Calculated properties

compound  system  functional  remark  reactant-complex free energy at 25 °C, referenced to the free reactants [kJ/mol]  Gibbs energy of activation Δ‡G for TS1 measured from the isolated reactants (formation of the Si-F bond, 25 °C) [kJ/mol]  Gibbs free energy of the first intermediate (adduct) relative to the separated reactants at 25 °C [kJ/mol]  Gibbs free energy change from the isolated reactants to the second transition state (hydrogen transfer) at 25 °C [kJ/mol]  G_rel of intermediate 2 (adduct, 25 °C, reference: reactants at infinite separation) [kJ/mol]  third transition-state free energy at 25 °C for silicon–oxygen bond formation with hydrogen transfer, referenced to infinitely separated reactants [kJ/mol]
the aqueous cleavage of the Si-N bond of Si(NH2)2(OH)-N(SiH3)2 (a cluster model of silicon nitride) by F⁻ with NH4⁺  3 further explicit waters, etchant at 1 mol/L, its parts already together, associative path  r2SCAN-D4/SMD//B3LYP-D4  this method missed its lab check  3.4  42.9  -6.5  24.5  16.7  39.7